Computed values

Al4 Ba1 Ca1 [Pmmm, orthorhombic], neutral Al antisite on the Ca site (Al_Ca), 24-atom supercell, referenced to the pure elements | PBEsol (remark: doubtful: it includes the strain energy of another functional's geometry) | formation energy: 1.90 eV
Ca1 In1 [I4/mmm, tetragonal], neutral interstitial C atom (C_i), 32-atom supercell, In-rich conditions | PET-MAD-S 1.6 (machine-learned potential) | formation energy: 1.57 eV
Sb6Se2Te7 [C2/m], neutral Sb interstitial, 30-atom cell, from the pure elements | rev-vdW-DF2 | formation energy: 1.67 eV
In3GaP4 [P-4m2], neutral P vacancy (next to 4 In), under +1.6% of biaxial strain in the (001) plane (on the ordered crystal's own axes), 32-atom cell, from the pure elements | PBEsol+D3 (remark: doubtful: it includes the strain energy of another functional's geometry) | formation energy: 2.72 eV
IrO2 [P42/mnm], neutral Ir vacancy, 24-atom cell, O-rich | SevenNet-l3i5 (machine-learned potential) | formation energy: 0.74 eV
Be2 Br1 N2 Y1 [P-6m2, hexagonal], neutral Y-site vacancy (V_Y), 24-atom supercell, referenced to the pure elements | r2SCAN | formation energy: 4.69 eV
Al2 As1 In2 Sb3 [Pm, monoclinic], neutral Al antisite on the In site (Al_In) (site 4 of 4), 32-atom supercell, referenced to the pure elements | MACE-MPA-0+D3(BJ) (machine-learned potential) | formation energy: -0.14 eV
N6 Sc5 Y1 [P-3m1, trigonal], neutral Sc-site vacancy (V_Sc) (site 3 of 3), 36-atom supercell, referenced to the pure elements | LDA | formation energy: 10.30 eV